Calculations on CaMgOS [Pca2₁] with r2SCAN meta-GGA yield a bulk modulus of 76 GPa.

With r2SCAN meta-GGA, we obtain for Mg₂RhGa₈ [P4/mmm] a shear modulus of 19.9 GPa, a Young's modulus of 54.6 GPa, a Poisson ratio of 0.37, a density of 6.18 g/cm³, a hydrostatic bulk modulus of 70.6 GPa and a universal anisotropy index of 0.55.

With r2SCAN meta-GGA, we obtain for Y4Ir3Ge [Pmm2] a states at the Fermi level of 0.49 per eV per atom.

Calculations on Ag₆Ga₂Al [P1̄] with r2SCAN meta-GGA yield a formation energy of 0.01 eV/atom.

With r2SCAN+U, we obtain for Ba₃Cr₂O₇ [P1̄] a volume of 13.8 Å³/atom.

With r2SCAN+U, we obtain for NaLiMnCl₆ [P312] a Curie temperature of 9.9 K, a mean field temperature of 15 K, a Curie Weiss temperature of 15 K, a magnon bandwidth of 4.1 meV, a spin wave stiffness of 11 meV Å² and an exchange stiffness of 0.06 pJ/m.

With r2SCAN meta-GGA, we obtain for Pd7Bi3 [C2/m] an electrons per atom (filled shells, Pd 4d) of 9.4, a band centre from the Fermi level (filled shells, Pd 4d) of -2.71 eV, an electrons per atom (filled shells, Bi 6s) of 1.8, a band centre from the Fermi level (filled shells, Bi 6s) of -11.17 eV, an electrons per atom (filled shells, Bi 6p) of 3.0 and a band centre from the Fermi level (filled shells, Bi 6p) of -4.15 eV.

With r2SCAN+rVV10, we obtain for CaLaAu2Sb2 [P63/mmc] an absorption of a small sphere in water (400 to 700 nm) of 12 μm²/μm³ and an absorption of a small sphere in water (700 to 1350 nm) of 4.1 μm²/μm³.

Calculations on KRuBr₆ [F4̄3m] with r2SCAN+rVV10 yield an energy above hull of 49 meV/atom, a cohesive energy of 2.75 eV/atom and a density of 3.94 g/cm³.

Calculations on Mg₁₀Ag₃Au₃ [P6̄2m] with r2SCAN meta-GGA yield a nearest neighbours (Mg–Au) of 2.75 Å, a nearest neighbours (Mg–Mg) of 2.75 Å and a nearest neighbours (Mg–Ag) of 2.78 Å.

Calculations on BaCeAg2Cl8 [P-1] with HSE06 hybrid DFT yield a calculated least direct gap of 1.36 eV, a calculated band gap with spin-orbit coupling of 1.19 eV and a calculated least direct gap with spin-orbit coupling of 1.23 eV.

Calculations on Li₄Nb₃V₃Sb₂O₁₆ [Cm] with r2SCAN+U yield a net spin moment (with spin-orbit coupling) of 2.00 μB per formula unit.

Calculations on YInSe₃ [P2₁/m] with r2SCAN+rVV10 yield an energy above hull of 79 meV/atom, a cohesive energy of 4.37 eV/atom and a density of 4.91 g/cm³.

Calculations on Cu₂AuAl₂ [C2/m] with r2SCAN meta-GGA yield an electrons per atom (filled shells, Cu 3d) of 9.7, a band centre from the Fermi level (filled shells, Cu 3d) of -3.79 eV, an electrons per atom (filled shells, Au 5d) of 9.6, a band centre from the Fermi level (filled shells, Au 5d) of -6.18 eV, an electrons per atom (filled shells, Al 3p) of 2.6 and a band centre from the Fermi level (filled shells, Al 3p) of -4.62 eV.

Calculations on Rb₂Cu₃AcF₁₂ [R3̄m] with r2SCAN meta-GGA yield a states at the Fermi level of 0.043 per eV per atom.

With r2SCAN with spin–orbit coupling, we obtain for Na₄PbSi₂Se₆ [C2] a r2SCAN gap with the coupling of 1.97 eV.